We ran DFT-LDA on GeBiSbTe4 (space group R3m, rhombohedral) and found that its theoretical max. energy gap near EF is 0.453 eV and its theoretical E_gap (HOMO-LUMO) is 0.453 eV. Experiment gives GeBiSbTe4 (trigonal, R-3m) a band gap of 0.2 eV.
We ran DFT (PBEsol) on a neutral N vacancy (next to 3 In and 3 Sc) in ScInN2 (space group C2/m) (24-atom cell) and found that its theoretical max. energy gap near EF is 0.574 eV and its theoretical E_gap (HOMO-LUMO) is 0.000 eV.
We ran HSE06 hybrid DFT on γ-InSe (space group R3m) and found that its theoretical max. energy gap near EF is 0.922 eV and its theoretical E_gap (HOMO-LUMO) is 0.922 eV. Experiment gives it a band gap of 1.25 eV (γ, single crystal, 298 K, PL peak energy, exfoliated multilayer flake about 20 nm thick, photoluminescence).
We ran DFT (PBE) on the neutral V_{N} defect in alpha-LiSiNO (supercell of 32 atoms) and found that its theoretical max. energy gap near EF is 2.097 eV and its theoretical E_gap (HOMO-LUMO) is 0.690 eV.